Within DFT-r2SCAN, Mg3HfIn4 (I4/mmm, No. 139) is found to have an absorption of a small sphere in water (400 to 700 nm) of 9.7 μm²/μm³ and an absorption of a small sphere in water (700 to 1350 nm) of 3.5 μm²/μm³.
Within DFT-r2SCAN, TbRh4B4 (P4_2/nmc, No. 137) is found to have an energy of formation of -0.65 eV per atom.
TaFe (R-3m, No. 166) was studied in DFT-r2SCAN, where its nearest neighbours (Fe–Fe) equals 2.42 Å, its nearest neighbours (Ta–Fe) equals 2.58 Å and its nearest neighbours (Ta–Ta) equals 2.59 Å.
TiAu (P4/mmm, No. 123) was studied in DFT-r2SCAN, where its permittivity at 633 nm (ε1) equals -1.0 and its permittivity at 633 nm (ε2) equals 14.
NaAgPuBr5 (C2/c) was studied in r²SCAN+U, where its mean Bader basin volume (Na) equals 11.1 Å³, its mean Bader basin volume (Ag) equals 24.4 Å³, its mean Bader basin volume (Pu) equals 21.6 Å³ and its mean Bader basin volume (Br) equals 41.6 Å³.
Within DFT-r2SCAN, MgZn2N2 (P-3m1, No. 164) is found to have a bulk modulus of 144 GPa.
NP-LaPdSn was studied in DFT-r2SCAN, where its elastic constant (C11) equals 115 GPa, its elastic constant (C12) equals 48.6 GPa, its elastic constant (C13) equals 60.4 GPa, its elastic constant (C22) equals 129 GPa, its elastic constant (C23) equals 79.3 GPa and its elastic constant (C33) equals 108 GPa.
Ta3CSb (Cmcm, No. 63) was studied in DFT-r2SCAN, where its absorption of a small sphere in water (400 to 700 nm) equals 13 μm²/μm³ and its absorption of a small sphere in water (700 to 1350 nm) equals 5.0 μm²/μm³.
Y3Ag2In9 (Immm, No. 71) was studied in DFT-r2SCAN, where its field gradient Vzz (Ag) equals -1.24 ×10²¹ V/m² and its field gradient's asymmetry (Ag) equals 0.26.
Within DFT-HSE06, InVSbF6 (P3, No. 143) is found to have a sizes of the largest moments within atomic spheres (V) of 2.23 μB.
YPd5Ga7 (Imm2, No. 44) was studied in DFT-r2SCAN, where its reflectance (450 nm) equals 50 %, its reflectance (550 nm) equals 53 %, its reflectance (633 nm) equals 58 % and its reflectance (650 nm) equals 59 %.
Within DFT-r2SCAN, Li3Dy2TmSe6 (C2/m, No. 12) is found to have an electrons per atom (filled shells, Dy 5d) of 1.8, an electrons per atom (filled shells, Tm 5d) of 1.8, an electrons per atom (filled shells, Se 4p) of 4.9 and a band centre from the valence band top (filled shells, Se 4p) of -1.90 eV.